tetragonal La4As2O in I4/mmm was studied in r²SCAN+rVV10, where its K_0 equals 78 GPa.
the orthorhombic CuCdAlTe3(011) surface in C2221 was studied in r²SCAN+rVV10, where its ionization energy equals 5.16 eV.